First-principles data

SmTeF (P4/nmm) by SevenNet-l3i5 (machine-learned potential) → formation energy per atom -2.61 eV per atom
orthorhombic Ba2SrTi3O9 (Amm2) by DFT (PBEsol) → maximum distance from Ba to its first-shell neighbors 2.891 Å
cubic bismuth iridate (Fd-3m), +1.6% axial strain in the [111] direction by DFT (PBEsol) → density of states within about 0.4 eV of the Fermi energy 0.343 states/eV per atom, total energy per atom referenced to zero strain 2.192 meV/atom, uniaxial stress (tension positive) 3.766 GPa
orthorhombic ordered Sc0.25Ga0.5In0.25N (Pmm2) by DFT (PBEsol) → me* 0.23 m_e
orthorhombic CrAsSiO (Pmma) by DFT (PBEsol) → volume per atom 13.5 Å3/atom
Mg4Ta2Pd3Ir3 (P4/mmm) by HSE12s → incompressibility 134 GPa
trigonal ordered SnTe0.25S1.75 (P3m1) by MACE-MPA-0+D3(BJ) (machine-learned potential) (remark: without LO-TO splitting) → highest phonon wavenumber at q = 0 (without LO–TO splitting) 310 cm⁻¹
tetragonal ZrPt2Sn (P4_2/mmc) by r²SCAN+SOC → formation energy per atom -0.66 eV per atom